First-principles data

Within r2SCAN meta-GGA, a near-interface Ga dangling bond (three N neighbours) with an extra F, HfO$_{2}$ on GaN(0001) (0.7 Å into the GaN from interface 1, the Ga face, (0001), of GaN against HfO2) (remark: one site in one model; the site was built around H, so may be tight; a lower structure may be missing; the passivant also bonds to other atoms; not checked against measurements) is found to have a binding energy (positive if bound) relative to interstitial F 5.1 Å into the GaN (Fermi level at the VBM of GaN) of 3.98 eV, a binding energy (positive if bound) relative to interstitial F 5.1 Å into the GaN (Fermi level at mid-gap of GaN) of 3.98 eV and a binding energy (positive if bound) relative to interstitial F 5.1 Å into the GaN (Fermi level at the CBM of GaN) of 3.80 eV.